First-principles data

| Formula | Symmetry | Case | Theory | Remark | Result |
|---|---|---|---|---|---|
| ScTe2Tl | R-3m | - | PET-OMat-S (machine-learned potential) | - | elastic stiffness c44 26.80 GPa; polycrystalline Poisson's ratio ν (Hill average) 0.230; longitudinal acoustic velocity (polycrystalline average) 3.068 km s⁻¹; isotropic aggregate VS 1.817 km s⁻¹; θD from the mean sound velocity 188.3 K |
| FeMnTa2 | P4/mmm | - | PET-OMat-S (machine-learned potential) | - | elastic stiffness c44 76.68 GPa; polycrystalline Poisson's ratio ν (Hill average) 0.324; longitudinal acoustic velocity (polycrystalline average) 4.902 km s⁻¹; isotropic aggregate VS 2.501 km s⁻¹; θD from the mean sound velocity 343.4 K |
| ordered ZrGa1.5Al1.5 | P-4m2 | - | PET-OMAD-S (machine-learned potential) | - | elastic stiffness c44 60.44 GPa |
| CuO3Ta | R-3c | - | MACE-MPA-0 (machine-learned potential) | - | elastic stiffness c44 81.03 GPa; Γ-point frequency of the computational cell's topmost phonon branch 809.2 1/cm; polycrystalline Poisson's ratio ν (Hill average) 0.343; longitudinal acoustic velocity (polycrystalline average) 5.942 km s⁻¹; isotropic aggregate VS 2.902 km s⁻¹; θD from the mean sound velocity 431.5 K |
| ordered HgS0.5Se0.5 | P-4m2 | with the lattice vectors of Cd2SSe | AM05 | - | elastic stiffness c44 20.48 GPa; polycrystalline Poisson's ratio ν (Hill average) 0.388; longitudinal acoustic velocity (polycrystalline average) 3.152 km s⁻¹; isotropic aggregate VS 1.347 km s⁻¹; θD from the mean sound velocity 151.5 K |
| AsGa3PSb | P3m1 | - | PBE | doubtful | elastic stiffness c44 32.52 GPa; polycrystalline Poisson's ratio ν (Hill average) 0.247; estimated Vickers hardness (empirical correlation) 5.258 GPa; longitudinal acoustic velocity (polycrystalline average) 4.606 km s⁻¹; isotropic aggregate VS 2.671 km s⁻¹; θD from the mean sound velocity 302.8 K |
| L12 Ni3Pt | Pm-3m | with the lattice vectors of MnNi3 | PBE | - | elastic stiffness c44 163.6 GPa; max. atomic spin moment ms 0.641 Bohr magnetons |
| HfO6SnSr2 | P4/m | - | MACE-MPA-0 (machine-learned potential) | - | elastic stiffness c44 87.95 GPa; polycrystalline Poisson's ratio ν (Hill average) 0.243; longitudinal acoustic velocity (polycrystalline average) 6.220 km s⁻¹; isotropic aggregate VS 3.622 km s⁻¹; θD from the mean sound velocity 498.6 K |